Computed values

crystal & space group & case & functional & remark & result \\
\hline
ZrRuSb & F-43m & (110) surface, 19.9 Å film & HISS & - & density of states within about 0.2 eV of the Fermi energy 0.801 states/eV per atom \\
orthorhombic Ag1 Mo3(010) surface & #65 & 6.5 Å film & GGA-PBEsol & - & density of states within about 0.2 eV of the Fermi energy 0.920 states/eV per atom \\
orthorhombic Au1 K1 Rb1 Sb1 & #40 & - & GGA-PBEsol & - & theoretical max. energy gap near E$_{F}$ 0.997 eV; theoretical energy gap between occupied and unoccupied states 0.997 eV \\
orthorhombic In2 Pd6 Sc3 Y1 & #71 & - & r²SCAN & - & density of states within about 0.4 eV of the Fermi energy 0.530 states/eV per atom; polycrystalline shear modulus in the Voigt-Reuss-Hill approximation 34.58 GPa; Young's modulus E in the Hill approximation 94.62 GPa; Poisson's ratio (Hill) 0.368; longitudinal sound velocity v$_{l}$ (polycrystalline) 4.465 km/s; transverse sound velocity v$_{t}$ of the polycrystalline aggregate 2.039 km/s \\
orthorhombic Mn5 Nb6 Ru1 & #71 & - & GGA-PBEsol & - & lowest zone-center optical phonon frequency (negative if imaginary) 129.2 cm⁻¹ \\
rhombohedral Hf1 O3 Sr1 & #167 & $\mathrm{V_{Hf}}^{0}$ center, 30-atom cell, from the pure elements & GGA-PBEsol & doubtful: the cell's symmetry or starting geometry may have kept it from a lower structure & defect formation energy 17.0 eV \\
DyNbO4 & C2/c & (010) surface, 10.9 Å film & GGA-PBEsol & - & vacuum work function 5.8 eV \\
tetragonal B1 Ba1 P1 Ru2 & #107 & - & r²SCAN & - & a 4.038 Å; c-axis lattice parameter 11.55 Å \\
tetragonal Ga1 Pt4 Sc5 & #123 & - & r²SCAN & - & density of states within about 0.4 eV of the Fermi energy 0.546 states/eV per atom \\
TiCo2Se3 & P21/m & neutral Li interstitial, 24-atom cell & r²SCAN & - & density of states within about 0.4 eV of the Fermi energy 0.363 states/eV per atom; spin polarization ratio near the Fermi energy -68.97 %; total magnetic moment per cell 14.24 Bohr magnetons; highest spin moment of any atom 1.873 Bohr magnetons \\
4Hb-TaSe$_{2}$ & #194 & $\mathrm{Ru_{Ta}}$ center (site 2 of 2), 1 in 12 & PBEsol+DMFT & - & maximum PM-phase persistent d-shell moment 0.000 Bohr magnetons; largest instantaneous d-shell moment m$_{inst}$ 1.519 Bohr magnetons \\
triclinic Cl2 Li1(100) surface & #2 & 17.5 Å film & GGA-PBEsol & - & specific surface energy 0.1 J m⁻² \\
monoclinic C1 Si8 Sn1(010) surface & #8 & 3.7 Å film & SCAN & - & CBM depth below vacuum 4.4 eV \\
hexagonal Al1 Cu1 Ga1 Ti6 & #174 & - & BEEF-vdW & - & density of states within about 0.4 eV of the Fermi energy 1.181 states/eV per atom; mixing enthalpy with respect to P$\bar{6}$2m Ti$_{6}$CuGa$_{2}$ and P$\bar{6}$2m Ti$_{6}$CuAl$_{2}$ 0.128 meV per atom \\
WC-type ZrTe & - & - & SG4 & - & density of states within about 0.4 eV of the Fermi energy 0.275 states/eV per atom \\
tetragonal Cs1 H1 S1(101) surface & #87 & 6.0 Å film & HSE06 & - & CBM depth below vacuum 1.0 eV \\
tetragonal Co5 Cr1 Ga4 & #123 & - & GGA-PBEsol & - & transverse sound velocity v$_{t}$ of the polycrystalline aggregate 2.971 km/s; Debye temperature from elastic wave velocities 440.4 K \\
rhombohedral Cd2 Hg3 S2 Te3 & #160 & - & GGA-PBEsol & - & compression modulus 46 GPa \\
orthorhombic Mg2 O4 Sn1 & #36 & - & r²SCAN & - & ΔH$_{f}$ -2.5 eV per atom \\
Co2GaGe2 & P-3m1 & - & MACE-MPA-0 (machine-learned potential) & - & compression modulus 146 GPa \\
triclinic Ag2 Cd1 Ga2 S8 Zn3 & #1 & - & DD-r2SCANH & - & theoretical max. energy gap near E$_{F}$ 3.113 eV; theoretical energy gap between occupied and unoccupied states 3.113 eV \\
TaIr2Cu & I4/mmm & - & GGA-PBEsol & - & density of states within about 0.2 eV of the Fermi energy 0.544 states/eV per atom; Fermi velocity averaged over the Fermi surface 5.298 10⁵ m/s; polycrystalline shear modulus in the Voigt-Reuss-Hill approximation 116.2 GPa; Young's modulus E in the Hill approximation 307.7 GPa; C$_{11}$ 391.4 GPa; C$_{12}$ 208.0 GPa \\
orthorhombic Lu1 N2 O1 Ta1 & #26 & $\mathrm{V_{N}}^{0}$ center (site 2 of 3), 40-atom cell & HSE06 & - & theoretical max. energy gap near E$_{F}$ 1.732 eV; theoretical energy gap between occupied and unoccupied states 0.000 eV \\
Sc4InGaN6 & Pm & O substituting for N (next to 1 In and 5 Sc), 1 in 12 & LDA & doubtful: it includes the strain energy of another functional's geometry & energy of substitution -2.4 eV \\